At the PBEsol on r2SCAN geometries level, cadmium diffusion by exchange with a vacancy in Ti2CN (space group I41/amd, #141) (ordered compound, not a random alloy, X_Ti–V_Ti pair (X = migrating atom)) (remark: the same calculation in r2SCAN missed its lab check; diffusion in real samples may be far faster) shows an Ea for diffusion, equilibrium cv, vs. bulk Ti of 10.30 eV. According to r2SCAN+rVV10, calcium-doped ZrO2 in the polar Pca2_1 phase, Ca on 6.25% of cation sites with compensating V_O on 3.12% of O sites ((001) epitaxial film, +2% biaxial strain, alloy modeled by one Zr30Ca2O62 SQS) (remark: the polar phase is strongly distorted) has an effective coordination number (ECN) of Ca of 6.7, a mean interatomic distance from Ca to its bonded neighbors of 2.385 Å, an effective coordination number (ECN) of Zr of 6.4, a mean interatomic distance from Zr to its bonded neighbors of 2.153 Å, an effective coordination number (ECN) of O of 3.3 and a mean interatomic distance from O to its bonded neighbors of 2.160 Å. According to binary-encounter-Bethe (BEB) theory on G0W0 levels//ωB97X-D3(BJ), gaseous SnH3(SiH3) (name: trihydrido(silyl)tin) (remark: this method missed its lab check) has a total electron-impact ionization cross section at the peak of 10.3 Å². At the r2SCAN+rVV10 level, a 5-atom Nb cluster on bare β-Si3N4(0001) (lowest form found, unreacted with the surface) (remark: this method missed its lab check; includes a change of depth between the clusters; the surface is metastable, as it has a lower form; the flat form isn't level) shows an E_frag (3 + 2 atoms, fragments adsorbed) of -0.02 eV. At the HSE06-D3(BJ)//r2SCAN+rVV10 level, the reaction O-H* + SiH3(NiPr2) → O-SiH2(NiPr2)* + H2 (first ligand exchange) on a-SiO2 (4.1 OH/nm²) (computational cell spanning 1.45 nm^2) (remark: r2SCAN+rVV10 missed its lab check on barriers; includes a rearrangement after desorption; one patch of a glass that a learned potential made) shows an overall barrier height including desorption, max(Ej − Ei) over all states i and later states j of 1.65 eV. At the HSE06-D3(BJ) on r2SCAN+rVV10 geometries level, a parallel bilayer of GaSe-type InS on ZrSe2 midway between AbC AbbA and AbC BccB stacking (atomic planes listed from the bottom, A/B/C for anions, layers strained to share one in-plane unit cell) (remark: not checked against measurements) shows an electrostatic potential jump from the vacuum below to the vacuum above of -6.1 mV. According to HSE06//r2SCAN+rVV10, a single Au adatom on uncoated GaAs(110) (remark: the same calculation in r2SCAN+rVV10 missed its lab check on barriers) has an Ed (hopping, easiest direction) of 0.190 eV and an adatom migration barrier for hopping in the second most favorable direction of 0.867 eV. At the r2SCAN molecular dynamics level, the recoil ejection of In from the surface of clean amorphous InGaZnO4 after replacing O with 2 F at 7.7 nm⁻² (kick along the outward normal to the In atom, which has 2 In-O and 4 In-F bonds to the surface and lies 1.78 Å below the highest atom, 1.16 nm² cell at 0 K, one trajectory after a recoil of 8.822 eV, the departing fragment being the kicked atoms with any ligands that hung on them, less any that have broken away) (remark: may be off, as the trajectory didn't conserve energy well; a learned potential made the glass) shows a local magnetic moment of the ejected fragment (atomic spheres) at 226.31 fs of 0.00 Bohr magnetons and a local magnetic moment of the ejected fragment (atomic spheres) at 271.31 fs of 0.00 Bohr magnetons. According to r2SCAN, an O atom (bonded to 3 In and 1 Ga; 2.88 Å from the defect) at an O vacancy holding two H (charge +2; as one H on metal and a hydroxyl; the missing O was bonded to 2 In and 2 Ga; nearest metals Ga at 1.8 Å, In at 2.4 Å, Ga at 2.4 Å, In at 2.4 Å and Ga at 3.4 Å) in indium gallium oxide (amorphous, 3 In per 1 Ga) (remark: not checked against measurements; a learned potential made the glass; without the cell's charged background, about 0.2 eV higher per unit of positive charge; with the core hole its sign may differ) has an O 1s binding energy shift without final-state effects, relative to the O average in the defect-free film of 0.31 eV and an O 1s BE shift (initial state only, same atom, defective minus pristine) of -0.10 eV. At the HSE06 on r2SCAN geometries level, an O atom (bonded to 1 In and 3 Zn; 2.74 Å from the defect) at interstitial H (charge -1; as a hydroxyl; nearest metals Zn at 2.3 Å, Zn at 2.4 Å, In at 2.8 Å, Zn at 3.0 Å and In at 3.0 Å) in indium zinc oxide (amorphous, 1 In per 2 Zn) (remark: such values missed their lab check; a learned potential made the glass; it may ionize in a larger cell; metals trap two of the electrons, and in HSE06 such forms are almost never as stable as charge +1) shows a ¹⁷O C_Q of 2.88 MHz. According to HSE06 ΔSCF on r2SCAN geometries, a phosphorus–vacancy defect pair (P_S–Va_Mo) in 2H-MoS2 (space group P63/mmc, #194) (2H polytype, at the measured lattice, charge -3, atom: S with 1 P at 2.08 Å and 2 Mo at 2.42 Å, 1.9 Å from the defect) (remark: such values missed their lab check, which had only other elements; an unsure alignment) has a S 2p core-electron binding energy shift (ΔCEBE) relative to the pristine lattice of -0.81 eV. At the ωB97M-V/SMD//B3LYP-D4 level, the reaction NH2OH + SiH(GeH3)3 → SiH(GeH3)2(ONH2) + GeH4 in aqueous solution (pure water as a continuum only, non-dissociated solutes at 1 mol/L) (remark: checked against only a few measurements) shows a ΔrG(25 °C) of -42.5 kJ mol⁻¹ and a ΔE_elec of reaction of -35.2 kJ mol⁻¹. According to r2SCAN ΔSCF on r2SCAN+rVV10 geometries, an N atom (in CH3N; bonded to C, and to 3 Co of the surface) of the adsorbed product of the step NMe2* → NMe* + CH3* (earlier: NMe2 is adsorbed alone) on bare Co(0001) (coverage 1.19 per nm²) (remark: not checked against measurements; the product may have lower forms) has a core-level N 1s binding-energy shift (relative to N bonded to H and 2 C in gaseous HNMe2, after adding the adsorbate-free surface's work function) of -2.94 eV, an initial-state part of the N 1s shift (relative to N bonded to H and 2 C in gaseous HNMe2, after adding the adsorbate-free surface's work function) of 1.85 eV and a final-state (screening) part of the N 1s shift (relative to N bonded to H and 2 C in gaseous HNMe2, after adding the adsorbate-free surface's work function) of -4.79 eV. At the harmonic transition-state theory on r2SCAN+rVV10//rev-vdW-DF2 level, bond scission in Si2Cl6* yielding SiCl2SiCl3* + Cl* on Si-terminated TaSi2(10-12) after adsorption of an additional 11.8 Si atoms nm⁻² (periodic surface cell of 1.53 square nanometres) (remark: the same calculation in rev-vdW-DF2 missed its lab check on clean surfaces' barriers; may be too fast, as any rise to the separated fragments isn't counted) shows a lg(k_fwd/s⁻¹) at 200 °C of 4.1, a lg(k_fwd/s⁻¹) at 300 °C of 5.5, a lg(k_fwd/s⁻¹) at 400 °C of 6.5 and a log10 of the reactive sticking coefficient at 300 °C of -6.1. According to HISS, vacant O site near the boundary between non-crystalline La2O3 and non-crystalline SiO2 (1.2 Å into the amorphous SiO2 from interface 1, total charge 0, reaction: Si-Si + H2O → Si-OH + H-Si) (remark: one path at one site in one model; a route with other bond changes is lower; not checked against measurements) has an apparent activation energy relative to the separated neutral site and gas-phase H2O of 1.70 eV. According to optB88-vdW//rev-vdW-DF2, the reaction Ir(Cp)* + O* → Ir* + cyclo[CH(O)CHCHCHCH]* on Ir(100) (remark: this method puts whole depositions too far uphill) has a ΔE_rxn (species adsorbed separately) of 0.64 eV. According to rev-vdW-DF2, the band of the symmetric N-C stretch of CH3 bonded to N (one mode per cell) at the reacting site after the step SiMe3(NMe2) → SiMe3* + NMe2* on clean β-Ga2O3(010) surface (slab model with a cell area of 1.4 nm²) (remark: such values missed their lab check in r2SCAN+rVV10; the product may have lower forms) has a harmonic vibrational frequency of 882 cm^-1. At the RPBE//rev-vdW-DF2 level, the reaction Rh(C2H4)2(acac)* → Rh(CH3C(O)CHC(CH2)O)(C2H4)2* + H* on Rh(211) precovered with 5.6 CH3 per nm² (1.78 nm² cell, acac: acetylacetonate) shows an ETS − E(gas-phase reactant) of 3.87 eV. According to scalar-relativistic Hartree-Fock, a two-atom system of uncharged La and Pb in free space (lowest state found, referenced to the free atoms) (remark: not checked against measurements) has an interaction energy at a separation of 0.4 Å of 9629.4 eV, an interaction energy at a separation of 0.45 Å of 6783.6 eV, an interaction energy at a separation of 0.5 Å of 4936.0 eV, an interaction energy at a separation of 0.6 Å of 2734.0 eV, an interaction energy at a separation of 0.7 Å of 1593.6 eV and an interaction energy at a separation of 0.8 Å of 980.2 eV. According to binary-encounter-Bethe (BEB) theory on Hartree-Fock orbitals with an ωB97M-V threshold, gaseous Bi(SH)2 (name: bis(sulfanyl)bismuth) (remark: this method missed its lab check) has a total electron-impact ionization cross section at the peak of 13.1 Å². According to r2SCAN, In_Pd in a-Pd80Si20 (site-averaged) (remark: not checked against measurements; a learned potential made the glass; some hops end in hardly any well; only 2 sites gave a value; sites were chosen for an easy hop of the host's atom) has a migration energy for exchange with a neighbouring Pd vacancy of 0.14 eV. At the optB88-vdW//rev-vdW-DF2 level, the decomposition of IrCl(CO)3* to Ir(CO)3* + Cl* over Al/Ir-terminated IrAl(110) in the presence of preadsorbed atomic hydrogen (7.8 atoms/nm²) (periodic surface cell of 1.02 square nanometres) (remark: the same calculation in rev-vdW-DF2 missed its lab check on clean surfaces' barriers) shows an ETS − E(gas-phase reactant) of -2.64 eV. According to r2SCAN on r2SCAN+rVV10 geometries, the reaction La-O + H2 → La-H + H-O of one molecule with one La-O bond in amorphous LaAlO3 (at one 2.5 Å bond picked as typical, with the attacked La bonded to 8 O, and the leaving O to 1 Al and 3 La at angles of 92°, 98° and 104° to the bond) (remark: the same calculation in r2SCAN+rVV10 missed its lab check on reaction energies; a learned potential made the glass; other bonds change too; the search is unsure in glasses with a metal; includes a lasting rearrangement of the glass) has a ΔrE relative to the infinitely separated molecule and glass, negative if exoergic of 1.77 eV. According to PBE0-D3(BJ) on r2SCAN+rVV10 geometries, the reaction In-O + H2 → In-H + H-O of one molecule with one In-O bond in a-In2O3 (for one 2.23 Å bond chosen as representative, with 6 O around the In under attack and 4 In around the leaving O, at 101°, 103° and 114° to the bond) (remark: the same calculation in r2SCAN+rVV10 missed its lab check on reaction energies; a learned potential made the glass; other bonds change too; the search is unsure in glasses with a metal; reducing the cations instead may be far more favourable) has a ΔrE relative to the infinitely separated molecule and glass, negative if exoergic of 0.81 eV. At the r2SCAN level, GeTe (space group R3m, #160) (polar rhombohedral structure, in uniaxial strain normal to (10-10), lateral lattice held) shows a relative change in volume ΔV/V0 under 1.2% tensile strain of 1.2 %, a relative change in volume ΔV/V0 under 2.1% tensile strain of 2.1 %, a relative change in volume ΔV/V0 under 2.6% tensile strain of 2.6 %, a relative change in volume ΔV/V0 under 3% tensile strain of 3.0 %, a relative change in volume ΔV/V0 under 3.4% tensile strain of 3.4 % and a relative change in volume ΔV/V0 under 3.8% tensile strain of 3.8 %. According to optB88-vdW//rev-vdW-DF2, the reaction Ni(tmeda)Cl2* + Al(CH3)3* → Ni(tmeda)Cl* + Al(CH3)3Cl* on Ni(111) (tmeda: tetramethylethylenediamine) (remark: the same calculation in rev-vdW-DF2 missed its lab check; the path may rise further; only an estimate, as no saddle converged; the top lies below the separated reactants or products) has an E_act vs. separately adsorbed reactants of -0.29 eV. According to PBE0-D3(BJ) on r2SCAN+rVV10 geometries, the reaction Si-H + H2S → Si-SH + H2 of one molecule with one Si-H bond in hydrogenated amorphous silicon (a-Si:H) containing 10% hydrogen (H12Si108 supercell) (one bond, 1.49 Å, low-TS site, attacked Si: 1 H, 3 Si, leaving H: 1 Si) (remark: the same calculation in r2SCAN+rVV10 missed its lab check on reaction energies; a learned potential made the glass; some cells of the glass have a lower form) has a ΔEr (free gas + empty glass → reacted glass + free gaseous byproduct, < 0 if favorable) of -0.47 eV. According to HSE06 ΔSCF, an O atom (bonded to 3 Al at 1.76 to 1.95 Å; 3.8 Å from the defect's centre; 5.6 Å into the amorphous Al2O3 from the interface) at interstitial H (charge +1; 4.9 Å into the amorphous Al2O3 from the interface) in a stack of amorphous Al2O3 with an amorphous HfO2 overlayer (remark: atoms' shifts narrowly missed their lab check; one small model of the interface) has a defect-induced shift in the O 1s binding energy of the same atom of 1.50 eV. At the r2SCAN level, a barium–vacancy defect pair (Ba_Hf–Va_O) in monoclinic HfO2 (O site with 3 Hf ligands, mean bond length 2.08 Å, net spin moment 1 μB when the charge is +1 and 0 μB when it is 0) (remark: one charge is never the lowest (negative U); such energies were too low in their lab check) shows an Eem for electron capture at q = +1 (vertical, if radiative) of 3.38 eV. According to HSE06 on r2SCAN geometries, an O atom (bonded to 1 In and 2 Ga; 3.11 Å from the defect) at an O vacancy (charge 0; the missing O was bonded to 2 In and 1 Ga; nearest metals Ga at 1.6 Å, In at 1.9 Å, In at 2.6 Å, Ga at 3.1 Å and In at 3.6 Å) in indium gallium oxide (amorphous, 2 In per 1 Ga) (remark: such values missed their lab check; a learned potential made the glass) has a ¹⁷O C_Q of 4.94 MHz. At the r2SCAN level, AlN (space group F-43m, #216) (fully relaxed (111)[-1-12] shear deformation) shows a modulus of rigidity at low strain of 93 GPa. At the optB88-vdW//rev-vdW-DF2 level, the reaction Mo((CH3)3CN)2Cl2* → Mo(CH3C(CH2)(CH3)N)((CH3)3CN)Cl2* + H* on Mo(110) precovered with 9.1 NH per nm² (1.75 nm² cell) (remark: the same calculation in rev-vdW-DF2 missed its lab check on clean surfaces' barriers; the layer rearranges into a higher form than its reference, and a lower one may exist; the layer has a lower arrangement that the search missed) shows a transition-state energy relative to the adsorbed reactant of 1.12 eV.